1. 4-atom magnesium nucleus on the clean AlN(10-10) surface, lowest flat-lying form: r²SCAN+rVV10 (remark: the flat form isn't level) r_min(Mg-Mg) within the cluster 2.86 Å, d_min to surface N 2.01 Å, cluster-projected net spin moment, Hirshfeld scheme 0.1 μ_B, E_adh (vs. isolated cluster at its as-adsorbed geometry, positive if bound) 6.30 eV
2. Mg_4 on bare Si(100)-p(2×2) featuring buckled surface dimers, no passivation, lowest heaped or upright form: r²SCAN+rVV10 (remark: may include a change of the surface itself; an atom lies within the surface) r_min(Mg-Mg) within the cluster 2.88 Å, d_min to surface Si 2.68 Å, cluster charge by Bader (QTAIM) partitioning 3.50 e, cluster-projected net spin moment, Hirshfeld scheme 0.0 μ_B, E_adh (vs. isolated cluster at its as-adsorbed geometry, positive if bound) 5.46 eV
3. a 6-atom Mg cluster on bare InP(110), lowest heaped or upright form: r²SCAN+rVV10 r_min(Mg-Mg) within the cluster 2.97 Å, d_min to surface P 2.55 Å, cluster charge by Bader (QTAIM) partitioning 6.10 e, cluster-projected net spin moment, Hirshfeld scheme 1.4 μ_B, E_adh (vs. isolated cluster at its as-adsorbed geometry, positive if bound) 8.65 eV